Calculated properties

the protolytic elimination of CH₄ from Al(CH₃)₃ + HBr to form Al(CH₃)₂Br in the gas phase was studied in ωB97M-V//ωB97X-D3(BJ) (remark: this method missed its lab check on activation energies), where its Δ‡H at 298 K (singlet PES, referenced to separated reactants) equals -2.1 kJ mol⁻¹. silicon–hydrogen bond cleavage by the HF₂⁻ ion in water for silicon modeled as a Si(SiH₃)₃-H cluster (cluster-continuum, 1 added explicit waters, etchant at 1 M, addition–elimination via an adduct) was studied in LC-ωPBE-D3(BJ)/SMD//B3LYP-D4 (remark: this method missed its lab check; no saddle was found, so a constrained structure stands in for it; with so few waters the separated reactants lie too high, so the etchant seems too reactive), where its Gibbs energy change from the separated reactants to transition state 2 (Si–H bond scission accompanied by hydrogen transfer) at 25 °C equals 97.1 kJ mol⁻¹. A pair made of N-site C and a vacancy on the N sublattice in beta-N₄Si₃ (N sites: CN = 3 to Si, d_avg = 1.73 Å, and CN = 3 to Si, d_avg = 1.74 Å, M = 1 μB (q = -1), 0 μB (q = -2), metastable at q = -2) was studied in HISS (remark: the pair isn't bound at some charges; such values missed their lab check), where its PL FWHM (0 K, electron capture, initial charge -1) equals 0.54 eV and its PL FWHM (0 K, hole capture, initial charge -2) equals 0.58 eV. Cleavage through a sheet of Al on Mo sites in the (001) plane of MoSi2 (I4/mmm) (C11b structure, 2.44 Al per nm² or 1 per 4 primitive cells of the plane, neutral cell, cut between atomic planes 1.33 Å apart, with Si outermost on both sides) was studied in PBEsol on rescaled r²SCAN geometries (remark: not checked against measurements), where its segregation energy per Al atom from the bulk to the relaxed fracture surface (negative for an embrittler) equals -1.77 eV, its relative shift of the relaxed separation work from the pure-crystal value equals -13.2 % and its relaxed work of separation W_sep (both surfaces combined) equals 4.58 J/m2. an additional F atom in a-Ti₄₂C₁₇N₄₁ (average over simulation cells) was studied in r²SCAN on a learned potential's geometries (remark: a learned potential made the glass; too high, as those sites weren't relaxed in DFT), where its median of E_site − E_min over the other sites equals 2.83 eV. Within rev-vdW-DF2, Ni(iPr-dad)2 adsorbed on Al-terminated Ni2Al3(10-11) (iPr-dad: 1,4-diisopropyl-1,4-diazabutadiene) is found to have a d(Ni_ads–Al_surf), shortest of 2.53 Å, a d(N_ads–Al_surf), shortest of 1.99 Å, a d(C_ads–Al_surf), shortest of 2.35 Å, a max. C-C bond length (adsorbate) of 1.54 Å, a d_max(C-N) within the adsorbate of 1.52 Å and a d_max(Ni-N) within the adsorbate of 2.17 Å. the aqueous cleavage of the Si-O bond of Si(OH)3-OH by OH⁻ (no further explicit waters, etchant at 1 mol/L, associative path) was studied in ωB97M-V/SMD//B3LYP-D4 (remark: this method missed its lab check; with so few waters the barrier may be far off), where its ΔG‡ component at 25 °C from the electronic energy in vacuum equals 23.2 kJ mol⁻¹, its implicit solvation contribution to the free energy barrier at 25 °C equals 24.4 kJ mol⁻¹, its zero-point correction to the Gibbs free energy barrier at 25 °C equals 1.4 kJ mol⁻¹, its thermal enthalpy component of the free energy barrier at 25 °C equals -4.1 kJ mol⁻¹ and its entropy term (-TΔS) of the free energy barrier at 25 °C equals 10.0 kJ mol⁻¹. Within rev-vdW-DF2, HCHO adsorbed on the (100) facet of NiAl with Al as the terminating layer is found to have a d(C_ads–Al_surf), shortest of 2.09 Å, a d(O_ads–Al_surf), shortest of 1.87 Å, a d(C–H) in the adsorbate of 1.10 Å and a d(C–O) in the adsorbate of 1.50 Å. Within rev-vdW-DF2, the reaction Rh(CH2CHCH)(CO)2* → Rh(CO)2* + CH2CHCH* on Rh(100) (remark: this method puts whole depositions too far uphill) is found to have a ΔEr (each adsorbed species calculated separately) of -0.27 eV. Within LAK on r²SCAN geometries, an O atom (bonded to 3 In; to 3 In and 1 Ga without the defect; 3.56 Å from the defect) at interstitial H (charge -1; as a hydroxyl; nearest metals In at 2.3 Å, Zn at 2.5 Å, In at 2.5 Å, In at 2.7 Å and Zn at 3.0 Å) in a-InGaZnO (In:Ga:Zn = 5:1:3) (remark: such values missed their lab check; a learned potential made the glass; metals trap two of the electrons, and in HSE06 such forms are almost never as stable as charge +1; includes a lasting rearrangement of the glass) is found to have a ¹⁷O quadrupolar coupling constant C_Q of 4.00 MHz. Within HSE06 hybrid DFT, a Si dangling bond (backed by three Si, a centre of the Pb family) with B in place of the Si near the interface of SiO₂ on Si₀.₇₅Ge₀.₂₅(110) with the in-plane lattice parameter of the Si₀.₇₅Ge₀.₂₅ fixed to that of Si (depth in Si₀.₇₅Ge₀.₂₅ = 0.8 Å, relative to interface 2) (remark: one site in one model; this method missed its lab check) is found to have an isotropic part of the 11B hyperfine tensor at the atom with the largest spin, charge state -1 of 46.8 MHz. the surface reaction CHNH₂_ads → NH₂_ads + CH_ads on Mo₅Si₃(110), Si termination was studied in r²SCAN+rVV10//rev-vdW-DF2 (remark: the same calculation in rev-vdW-DF2 missed its lab check), where its activation barrier relative to the adsorbed reactant equals 0.86 eV. Within RPBE ΔSCF on r²SCAN+rVV10 geometries, an O atom (bonded to C, and to 2 Mo of the surface; one of 2 alike) of intact adsorbed Cr(CO)6 on bare Mo(110) (coverage 0.89 per nm²) (remark: not checked against measurements) is found to have an O 1s BE shift (after adding the work function of the surface without adsorbates, reference: O attached to C in Cr(CO)₆ vapor) of -3.90 eV. Within LAK on r²SCAN geometries, an O atom (bonded to 1 In, 1 Ga and 1 Zn; 3.54 Å from the defect) at interstitial H (charge -1; as a hydroxyl; nearest metals Zn at 2.2 Å, In at 2.4 Å, Zn at 2.4 Å, Zn at 2.7 Å and Zn at 3.0 Å) in a-InGaZnO (In:Ga:Zn = 1:1:2) (remark: such values missed their lab check; a learned potential made the glass; it may ionize in a larger cell; metals trap two of the electrons, and in HSE06 such forms are almost never as stable as charge +1) is found to have a ¹⁷O quadrupolar coupling constant C_Q of 4.08 MHz. Within HSE06 hybrid DFT, a Ge dangling bond (backed by three O) with Sb in place of the Ge near the interface of GeO2 on Ge(001) (3.6 Å into the a-GeO₂ from interface 2) (remark: one site in one model; shallow levels aren't counted) is found to have a charge state of lowest formation energy over the whole Ge band gap of 0.00 e. Within HSE06+rVV10 on r²SCAN+rVV10 geometries, one cesium atom on an unsupported GaSe monolayer with one selenium vacancy on the upper side (remark: not checked against measurements; may not be converged) is found to have a top-to-bottom penetration barrier (Eb) from the as-landed adsorbed state of 4.88 eV and a penetration barrier from below, relative to the landing site of 4.79 eV. An In atom (bonded to 5 O; 3.15 Å from the defect) at interstitial H (charge -1; as H on metal; nearest metals Zn at 1.7 Å, In at 1.9 Å, In at 2.3 Å, In at 3.1 Å and In at 3.4 Å) in In-Zn-O in the amorphous phase (In:Zn at. ratio 5:1) was studied in LAK on r²SCAN geometries (remark: such values missed their lab check, which had only other elements; a learned potential made the glass; usually not the lowest form at this charge), where its ¹¹⁵In quadrupolar coupling constant C_Q equals 144 MHz. Within optB88-vdW//rev-vdW-DF2, the reaction CH2OH* → CH2* + OH* on Al-terminated D023-ZrAl3(110) (remark: not checked against measurements) is found to have a ΔEr (each adsorbed species calculated separately) of -1.92 eV. Within LC-ωPBE-D3(BJ)/SMD//B3LYP-D4, Si-H bond oxidation by HO₂⁻ in water (Si cluster model SiH(SiH₃)(OH)-H) (stepwise oxidation mechanism, 3 additional explicit waters, etchant concentration 1 mol/L) (remark: this method missed its lab check; the change with temperature is unreliable) is found to have a log10(k_Eyring/s⁻¹) per bond at 80 °C with 1 mol/L etchant of 0.0. Within DFT (PBEsol), Ag-site W impurity at the edge dislocation (b = 1/2⟨110⟩) in Ag (Fm3̄m, no. 225) (b = 1/2⟨110⟩, ξ ∥ ⟨112⟩, (111) glide plane, defect repeated periodically every 9.9 Å along the line) is found to have a nearest-neighbor distance of W at the dislocation core of 2.78 Å, a net charge of W at the dislocation core from Löwdin population analysis of -0.38 e, a distance of the lowest-energy site from the dislocation core centre of 6.3 Å and a percentage excess in Voronoi volume at its preferred site in the pristine core of -1.3 %. Within DFT (PBEsol), the band of the antisymmetric C-H stretch of CH3 bonded to C (12 modes per cell) at the reacting site after the step Si-H* + Hf(NEt2)4 → Si-Hf(NEt2)3* + HNEt2 on H-terminated Si(100)-(2×1) (one H per dimer atom) (cell covering 1.2 square nanometres) (remark: the product may have lower forms) is found to have a harmonic vibrational frequency (intensity-weighted average) of 3027 cm-1. An O atom (bonded to 1 In, 1 Ga and 2 Zn; 2.85 Å from the defect) at an O vacancy with one H 2.6 Å away (charge -1; as H on metal; the missing O was bonded to 2 In and 2 Zn; the metals nearest to the vacant site are Zn at 1.6 Å, In at 1.9 Å, In at 2.1 Å, Zn at 2.5 Å and Zn at 3.5 Å) in amorphous In-Ga-Zn oxide (In:Ga:Zn = 2:1:1) was studied in HSE06 on r²SCAN geometries (remark: such values missed their lab check; a learned potential made the glass; metals trap two of the electrons, and in HSE06 such forms are almost never as stable as charge +1), where its ¹⁷O quadrupolar coupling constant C_Q equals 3.25 MHz. Within binary-encounter-Bethe (BEB) theory on Hartree-Fock orbitals with an ωB97M-V threshold, gaseous MnCp(CO)2(PH3) (name: dicarbonyl(cyclopentadienyl)(phosphine)manganese) (remark: not checked against measurements; its ionization threshold is unsure) is found to have a total electron ionization cross section at 50 eV of 21.0 Å², a total electron ionization cross section at 70 eV of 22.9 Å², a total electron ionization cross section at 100 eV of 23.0 Å², a total electron ionization cross section at 200 eV of 19.1 Å², a total electron ionization cross section at 500 eV of 11.7 Å² and a total electron ionization cross section at 1000 eV of 7.21 Å². the protolytic elimination of CH₄ from W(CH₃)₅(OH) + H₂O to form W(CH₃)₄(OH)₂ in the gas phase was studied in PW6B95-D3(BJ)//ωB97X-D3(BJ) (remark: the same calculation in ωB97M-V missed its lab check on activation energies), where its Δ‡H at 298 K (singlet PES, referenced to separated reactants) equals 41.7 kJ mol⁻¹.